Q: What does DFT (r2SCAN) give for Na2CaNi (Cmcm)?
A: The density is 2.00 g/cm³, the energy above competing phases is 57 meV/atom, the cohesive energy is 2.22 eV/atom and the states at Fermi level is 0.54 per eV per atom.

Task: estimate the DFT (r2SCAN) result for inverse spinel MgAl2O4 (P4_122).
Answer: energy of formation -3.23 eV per atom
In the lab, MgAl2O4 (spinel, Fd-3m) shows a formation enthalpy of -2299.9 kJ/mol.

Task: estimate the DFT (r2SCAN) result for Ag3TaS4 (P-43m).
Answer: energy of formation -0.55 eV per atom

Q: What does DFT (r2SCAN) give for Gd2LuYSi2O10 (P-1)?
A: The volume is 12.6 Å³ per atom.